Computed values

Li5O6Rb (Imm2, #44)
functional: HSE06
remark: doubtful: the cell and its end members may not have kept one structure
ΔE_mix vs. Immm RbO and Immm LiO: 96.31 meV atom⁻¹